{"formula": "full-Heusler LiIrGa2", "xc": "LDA", "D(E) averaged from about 0.4 eV below to about 0.4 eV above E_F [states/eV per atom]": 0.407}
{"formula": "L12 MnNi3", "case": "point defect Pd_{Mn}, 1 of 8 replaced", "xc": "PBEsol", "D(E) averaged from about 0.4 eV below to about 0.4 eV above E_F [states/eV per atom]": 1.267, "near-E_F spin polarization [%]": 5.05, "total magnetization of the cell [μB]": 33.17, "largest local spin magnetic moment μ_spin [μB]": 3.083}
{"formula": "Al1 Ni1 Pd1 Rh1", "sg": "F-43m, No. 216", "case": "neutral point defect Pd_{Al}, supercell of 32 atoms", "xc": "HSE06", "remark": "doubtful: the run may have ended in a false, metastable or unconverged electronic or spin state", "D(E) averaged from about 0.4 eV below to about 0.4 eV above E_F [states/eV per atom]": 0.315, "near-E_F spin polarization [%]": -45.40, "total magnetization of the cell [μB]": 13.28, "largest local spin magnetic moment μ_spin [μB]": 1.403}
{"formula": "Hf3 N8 Ti1 Zr4", "sg": "R-3m, No. 166", "xc": "OFR2", "D(E) averaged from about 0.4 eV below to about 0.4 eV above E_F [states/eV per atom]": 0.343}
{"formula": "Al4 Fe1 Mn3", "sg": "P4/mmm, No. 123", "xc": "PBEsol", "D(E) averaged from about 0.4 eV below to about 0.4 eV above E_F [states/eV per atom]": 0.866, "near-E_F spin polarization [%]": -39.60, "largest local spin magnetic moment μ_spin [μB]": 2.036}
{"formula": "O1 Zr3", "sg": "P6322, No. 182", "case": "point defect Ni_{Zr}, 1 of 18 replaced", "xc": "r²SCAN-L", "D(E) averaged from about 0.4 eV below to about 0.4 eV above E_F [states/eV per atom]": 0.705}
{"formula": "Cd1 Ga1 Ni4 Ti2", "sg": "P4/mmm, No. 123", "case": "point defect Al_{Ga}, 1 of 4 replaced", "xc": "SG4", "D(E) averaged from about 0.4 eV below to about 0.4 eV above E_F [states/eV per atom]": 0.960}
{"formula": "P1 Te1 U1", "sg": "I4/mmm, No. 139", "measured": "ordered moment 1.4 μB (UGeTe type, for U)", "xc": "LDA", "D(E) averaged from about 0.4 eV below to about 0.4 eV above E_F [states/eV per atom]": 2.094, "near-E_F spin polarization [%]": 57.23, "largest local spin magnetic moment μ_spin [μB]": 1.232}
{"formula": "Bi1 Te1 Y2", "sg": "R-3m, No. 166", "case": "point defect S_{Te}, 1 of 7 replaced", "xc": "r2SCAN", "D(E) averaged from about 0.4 eV below to about 0.4 eV above E_F [states/eV per atom]": 0.374}
{"formula": "C3 Cr2 N3 Ti4", "sg": "P3m1, No. 156", "xc": "PBEsol", "D(E) averaged from about 0.4 eV below to about 0.4 eV above E_F [states/eV per atom]": 0.416, "near-E_F spin polarization [%]": 24.96, "largest local spin magnetic moment μ_spin [μB]": 2.034}
{"formula": "Ga3 Pd1 Pt4 Sr2", "sg": "P-4m2, No. 115", "case": "point defect Cd_{Ga} (8-fold site), 1 of 12 replaced", "xc": "HSE06", "D(E) averaged from about 0.4 eV below to about 0.4 eV above E_F [states/eV per atom]": 0.325}
{"formula": "As1 Ga1 In1 N1", "sg": "Cm, No. 8", "xc": "WC", "D(E) averaged from about 0.4 eV below to about 0.4 eV above E_F [states/eV per atom]": 0.131}